Simulation summary

Formula  Space group  Case  Method  Remark  Result
interstitial H near the SiO2/4H-SiC interfaces on both polar faces (model 3)  -  3.1 Å past interface 1 into amorphous SiO2 on the 4H-SiC(0001) Si face, bonds to 1 O when charged +1, to 1 Si when charged -1  HSE  one site in one model; a metastable level; its rebonding leaves an atom further out short of a bond; the defect moves or rebonds away from this site; its depth differs with its charge; this method missed its lab check  transition level above valence band of 4H-SiC (+1/0) 2.19 eV; transition level below conduction band of 4H-SiC (+1/0) 0.95 eV; transition level above valence band of amorphous SiO2 (+1/0) 4.80 eV; transition level below conduction band of amorphous SiO2 (+1/0) 2.67 eV
gallium nitride (GaN)  -  defect pair of a zinc substitutional on gallium and a calcium substitutional on gallium, ground-state configuration in each charge state  HSE  the pair may not be bound; not checked against measurements  change in formation energy at a hydrostatic volume change of -1.5% (charge -2, Fermi level at the valence band top) 258 meV; change in formation energy at a hydrostatic volume change of +1.5% (charge -2, Fermi level at the valence band top) -256 meV; change in formation energy at -2% biaxial strain in the (001) plane (charge -2, Fermi level at the valence band top) 451 meV; change in formation energy at +2% biaxial strain in the (001) plane (charge -2, Fermi level at the valence band top) -793 meV; change in formation energy at -1% strain under uniaxial stress along [100] in the most favourable orientation (charge -2, Fermi level at the valence band top) 0 meV; change in formation energy at +1% strain under uniaxial stress along [100] in the most favourable orientation (charge -2, Fermi level at the valence band top) -162 meV
vacancy-compensated Si-doped rocksalt ZnO (Si on 4.17% and vacancies on 4.17% of all cation sites)  -  fully relaxed, single Zn44Si2O48 SQS  HSE06 on r2SCAN+rVV10 geometries  this method missed its lab check  calculated band gap (counting any defect levels) 2.98 eV
α-cristobalite SiO2(101) at a hydroxyl coverage of 4.9 nm⁻² (one OH per silanol Si)  -  reaction O-AlMeCl* + H → O-AlCl* + CH4 (ligand's removal by a hydrogen atom; following O-H* + AlMe2Cl → O-AlMeCl* + CH4; the grafted Al is bonded to one O and one OH of the surface), slab area 1.63 nm² per cell  HSE06-D3(BJ)//r2SCAN+rVV10  not checked against measurements  activation barrier (from the adsorbed state) 0.97 eV; transition-state energy (relative to the separated reactants) 0.94 eV; reverse barrier (from the adsorbed products) 1.95 eV; overall barrier (largest rise from any state to a later one, desorption included) 0.97 eV
bimolecular gas-phase abstraction step NH2 + SiH2I2 → NH3 + SiHI2  -  -  transition-state theory with Eckart tunneling on ωB97M-V//ωB97X-D3(BJ)  -  log10 of the rate constant in cm³ molecule⁻¹ s⁻¹ (100 °C, high-pressure limit) -14.2; log10 of the rate constant in cm³ molecule⁻¹ s⁻¹ (200 °C, high-pressure limit) -13.9; log10 of the rate constant in cm³ molecule⁻¹ s⁻¹ (300 °C, high-pressure limit) -13.7; log10 of the rate constant in cm³ molecule⁻¹ s⁻¹ (400 °C, high-pressure limit) -13.5
a-In–Ga–Zn–O with cation ratio In:Ga:Zn = 2:3:1  -  O atom (bonded to 1 In and 2 Ga; 3.82 Å from the defect) at interstitial H (charge -1; as H on metal; nearest metals Ga at 1.9 Å, Ga at 2.0 Å, In at 2.0 Å, Zn at 2.6 Å and In at 3.3 Å)  r²SCAN  not checked against measurements; a learned potential made the glass; usually not the lowest form at this charge; without the cell's charged background, about 0.2 eV higher per unit of positive charge; with the core hole its sign may differ  initial-state O 1s binding-energy shift (relative to its element's mean in the defect-free film) 0.26 eV; initial-state O 1s binding-energy shift (relative to the same atom without the defect) -0.27 eV
tantalum silicide (TaSi2)  P6222  calcium diffusion by exchange with a vacancy, on the Si sublattice, in a pair with one Si vacancy  r²SCAN  not checked against measurements; activation energies built on it missed their lab check  migration barrier (along [001]) 2.08 eV; upper bound on the migration barrier (in all three dimensions) 2.40 eV; top of the highest hop in which the guest moves (above the lowest guest-vacancy pair) 1.90 eV
CH3CH2I adsorbed on the (0001) surface of Ru precovered with 1.9 chd per nm²  -  1.59 nm² cell, chd: 1,3-cyclohexadiene  RPBE//rev-vdW-DF2  the same calculation in rev-vdW-DF2 missed its lab check on clean surfaces  adsorption energy (negative if bound) -0.02 eV